Calculations on NpOTe (P4/nmm, tetragonal) with r2SCAN yield an incompressibility of 33 GPa.
Calculations on Cu4Se3 (P63/m) with r2SCAN yield an average volume per atom of 21.6 Å3/atom.
With r2SCAN, we obtain for Nb2Se (C2/m) a mass density of 7.21 g/cc, an E_compound − E_competing phases of 6 meV atom⁻¹, a cohesive energy (E_coh) of 5.75 eV/atom and a total density of states (TDOS) at E_F of 0.48 per eV per atom.
With r2SCAN, we obtain for Ta₆S (C2/c, monoclinic) a ΔE_f of -0.32 eV/atom.
Calculations on CsGa₄O(OH)₃F₈ (Cm, monoclinic) (gap: G0W0, wavelength: 589, thickness: 500) with G₀W₀@r2SCAN yield a one-shot GW gap E_g to which the spectrum is adjusted of 6.56 eV.
Calculations on PtV₂O₆ (C2/c, monoclinic) with r2SCAN yield an average volume per atom of 13.8 Å3/atom.
With HSE06, we obtain for Zn₂Be₂Se₃S (C2, monoclinic) a HSE06 hole complexity factor of 1.1, a minimum effective mass of holes over all directions at the HSE06 level of 0.33 m₀, a HSE06 hole effective mass along the heaviest direction of 1.42 m₀, a min[E_VB1(k) − E_VB2(k)] for the top two valence bands near the VBM (HSE06) of 0.05 eV, an assured p-type complexity factor at the HSE06 level of 1.1 and an assured hole DOS mass m_dh calculated with the HSE06 hybrid functional of 0.61 m₀.
Calculations on PdRuTe4 (P21/c) with r2SCAN+rVV10 yield a computed bandgap of 0.00 eV.
With r2SCAN+rVV10, we obtain for Na₂HI (P3₁21, trigonal) (spin-paired calculation) an average volume per atom of 25.7 Å3/atom.
With r2SCAN, we obtain for the (100) surface of Zn26CrO27 (Fm-3m) an E_vac − E_F of 3.03 eV.
With r2SCAN, we obtain for the (0001) facet of TaCr₂C₂As (P6₃/mmc, hexagonal) a surface formation energy of 1.27 J m⁻².
Calculations on the (213̄1) facet of Th₂Rh₁₂As₇ (P3̄, trigonal) with r2SCAN yield a surface formation energy of 1.35 J m⁻².
Calculations on CuUVO₆ (P2₁/c, monoclinic) with r2SCAN yield a magnetization M of 0.00 Bohr magnetons per atom.
With r2SCAN, we obtain for the (110) facet of pyrochlore La₂Ir₂O₇ a surface formation energy of 1.22 J m⁻².
Calculations on Sb4TeSe5 (Pmn21) with HSE06 yield a computed bandgap of 1.06 eV.
With r2SCAN, we obtain for YGeTe₃ (C2/m, monoclinic) a G of 9 GPa and an E of 23 GPa.